tetragonal GaFe₆Si (P4/mmm, no. 123) / r2SCAN meta-GGA / free-carrier plasma frequency: 3.87 eV / v_F,rms: 4.03 ×10⁵ m/s / electrical resistivity times electron MFP: 14.9 ×10⁻¹⁶ Ω m² / lowest plasma frequency ω_p: 3.80 eV / ħω_p (max): 3.91 eV / product of resistivity and electron mean free path along the most favourable axis: 14.4 ×10⁻¹⁶ Ω m²
TiW (Cmmm) / r2SCAN meta-GGA / free-carrier plasma frequency: 5.12 eV / v_F,rms: 3.83 ×10⁵ m/s / electrical resistivity times electron MFP: 7.74 ×10⁻¹⁶ Ω m² / lowest plasma frequency ω_p: 3.79 eV / ħω_p (max): 5.74 eV / product of resistivity and electron mean free path along the most favourable axis: 6.23 ×10⁻¹⁶ Ω m²
hexagonal In₄Au₆Sr (P6̄, no. 174) / r2SCAN meta-GGA / free-carrier plasma frequency: 4.99 eV / v_F,rms: 7.38 ×10⁵ m/s / electrical resistivity times electron MFP: 15.9 ×10⁻¹⁶ Ω m² / lowest plasma frequency ω_p: 4.63 eV / ħω_p (max): 5.65 eV / product of resistivity and electron mean free path along the most favourable axis: 12.9 ×10⁻¹⁶ Ω m²
tetragonal AuSr₃Ba₄ (P4/mmm, no. 123) / r2SCAN meta-GGA / free-carrier plasma frequency: 2.12 eV / v_F,rms: 3.48 ×10⁵ m/s / electrical resistivity times electron MFP: 42.8 ×10⁻¹⁶ Ω m² / lowest plasma frequency ω_p: 0.94 eV / ħω_p (max): 2.50 eV / product of resistivity and electron mean free path along the most favourable axis: 31.0 ×10⁻¹⁶ Ω m²